Formula	Space group	Functional	Atomic volume [Å³ per atom]
ZnGa2GeN4	I-4	r²SCAN	11.3